{"compound": "ordered MgSn0.5Si0.5N2 (100)", "space_group": "I-4, No. 82", "system": "9.4 Å thick", "method": "r²SCAN+D3(BJ)", "E_vac − E_CBM [eV]": 5.15}
{"compound": "Na2ZnGeO4", "space_group": "C2/m", "method": "GGA-PBE", "computed bandgap energy [eV]": 1.76}
{"compound": "BiSbTe2Se", "space_group": "R3m, No. 160", "system": "sheet, 3-layer-thick film", "method": "PBE+D3(BJ)", "remark": "doubtful", "E_vac − E_CBM [eV]": 5.29}
{"compound": "HfPtS2Se2", "space_group": "Pm, No. 6", "system": "Br substitutional on Se (Br_Se) (next to 2 Hf and 1 Pt), 1/8 substitution", "method": "HSE03", "remark": "doubtful: the step to a band edge, which was taken from another method's bands, may not hold here", "computed energy gap between occupied and unoccupied states [eV]": 0.000}